Computed values

formula  space group  system  method  remark  result  measured
Pt2Si  I4/mmm  (100) surface, 7.9 Å film  DFT (PBE)  -  density of states within about 0.2 eV of the Fermi energy 0.550 states/eV per atom  -
ordered W0.5Mo0.5O2  Cm  -  PBE+D3(BJ)  -  compression modulus 106 GPa  -
InBAl8As6Sb4  Pm  -  PW91  doubtful: it includes the strain energy of another functional's geometry  enthalpy of mixing ΔH_mix from the R3m end members BAl4As3Sb2 and InAl4As3Sb2 -12.64 meV atom⁻¹  -
MnSb2Se4  P-1  neutral V_Se defect (site 4 of 4), 28-atom host supercell, chemical potentials taken from the elemental phases  optB86b-vdW  not the ground state; doubtful: it includes the strain energy of another functional's geometry  E_form 1.91 eV  -
2H-WTe2  -  sheet, number of layers: 1  DFT-LDA  -  valence band maximum below the vacuum level 4.91 eV  -
baddeleyite-type TiO2  P21/c  (001) surface, 10.0 Å film  WC  -  EA 4.87 eV  TiO2 (rutile, P42/mnm): electron affinity 3.9 eV (approximate)
ordered NiGe0.125Si0.875  Pm  -  r2SCAN meta-GGA  -  formation energy from the elements -0.44 eV per atom  -
ordered CuS0.5Se0.5  P3m1  -  MACE-MPA-0 (machine-learned potential)  -  formation energy from the elements -0.14 eV per atom  -
WSiC2  R3m  -  PET-OMat-S (machine-learned potential)  -  cell volume per atom 11.7 Å^3/atom  -
C  Fd-3m  P_C defect, 1-in-54 replacement  DFT (PBE)  -  ΔE_sub 6.51 eV  -
intermetallic PdNi3  -  (110) film, roughly 8 Å in thickness, a {111} face of the cubic parent, outermost palladium substituted with platinum  r2SCAN meta-GGA  -  density of states within about 0.2 eV of the Fermi energy 1.015 states/eV per atom; spin polarization ratio near the Fermi energy -69.19 %; largest local magnetic moment (spin contribution) 0.943 μB  -
ordered Hf0.5Ti0.5O2  Pmma  (100)-oriented surface, d_slab = 7.8 Å  r2SCAN meta-GGA  -  valence band maximum below the vacuum level 7.05 eV  -